Computed values

According to PET-OMat-S (machine-learned potential), Zn<sub>2</sub>AuYGe (space group #107) has an average volume per atom of 19.2 Å³/atom.

According to PET-OMAD-S+D3(BJ) (machine-learned potential), XeF<sub>2</sub> (space group #139) (under 2 GPa pressure) has a lowest zone-center optical phonon frequency (negative if imaginary) of 149.5 cm^-1.

According to PBEsol, TaLiNa<sub>2</sub>S<sub>4</sub> (space group #111) (remark: without LO-TO splitting) has a maximum zone-center phonon frequency (no LO-TO splitting) of 443 cm^-1.

At the RPA@r2SCAN level, LiMn2IO6 (space group R3) shows an E<sub>f</sub> of -1.37 eV atom⁻¹.

At the r2SCAN+rVV10 level, Cu2MnSnSSe3 (space group Cm) shows an average volume per atom of 22.5 Å³/atom.

According to r2SCAN, Cd<sub>3</sub>Hg<sub>3</sub>S<sub>5</sub>Se (space group #156) has an average volume per atom of 26.3 Å³/atom.

According to PET-OMat-S+D3(BJ) (machine-learned potential), ZrPbO4 (space group I-4m2) (remark: without LO-TO splitting) has a maximum zone-center phonon frequency (no LO-TO splitting) of 643 cm^-1.

According to r2SCAN+rVV10, SnRhSr (space group #129) has an average volume per atom of 25.4 Å³/atom.

According to r2SCAN+SOC, WZn<sub>2</sub>CdAs<sub>4</sub> (space group #121) has an average volume per atom of 24.0 Å³/atom.

At the r2SCAN level, Zn3CdSSe2Te (space group Cm) shows an average volume per atom of 24.7 Å³/atom.

According to PBEsol, TiSi3C4 (space group P3m1) has a lowest zone-center optical phonon frequency (negative if imaginary) of 106.5 cm^-1, a direction-averaged lattice contribution to the thermal conductivity at room temperature of 125.1 W m⁻¹ K⁻¹, a phonon thermal conductivity κ<sub>ph</sub> in the plane normal to c at room temperature of 163.1 W m⁻¹ K⁻¹, a κ<sub>L</sub> along the c axis at room temperature of 49.14 W m⁻¹ K⁻¹, a mean phonon thermal conductivity κ<sub>ph</sub> at room temperature, excluding phonon-isotope scattering of 140.7 W m⁻¹ K⁻¹ and a mean high-frequency relative permittivity of 10.22.

At the HISS+SOC level, GaAl<sub>3</sub>AsBi<sub>3</sub> (space group #156) (cell parameters taken from GaAl<sub>3</sub>AsSb<sub>3</sub>) (remark: doubtful) shows a calculated smallest valence-to-conduction band gap at the same k-point of 0.366 eV.

According to PBEsol, SnAuSc (space group #186) has a density of states N(E) averaged over approximately E<sub>F</sub> ± 0.2 eV of 0.243 states/eV per atom, a direction-averaged Drude plasma frequency of 1.790 eV, an ω<sub>p</sub> (basal plane) of 1.972 eV, a Drude plasma frequency for light polarized along c of 1.355 eV, a mean ρ<sub>0</sub> × λ over crystal directions of 66.45 10⁻¹⁶ Ω m² and a bulk resistivity × MFP, basal plane of 57.91 10⁻¹⁶ Ω m².

According to AM05, Zn<sub>5</sub>S<sub>2</sub>SeTe<sub>2</sub> (space group #8) (remark: doubtful) has a harmonic mean of the directional hole effective masses of 0.240 m₀.

According to PBEsol, TaLaSbO (space group #129) has an average volume per atom of 20.8 Å³/atom.

According to PET-OMat-S (machine-learned potential), GaCr<sub>2</sub> (space group #139) (remark: without LO-TO splitting) has a maximum zone-center phonon frequency (no LO-TO splitting) of 305 cm^-1.